DFT results

With GGA-PBE, we obtain for HfZr2Ta3N6 (No. 25) (under biaxial strain of +1% in the (010) plane) a computed energy band gap of 0.0 eV.

With GGA-PBE, we obtain for Rh3Ni2Al2P (No. 55) an enthalpy of formation of -0.7 eV/atom.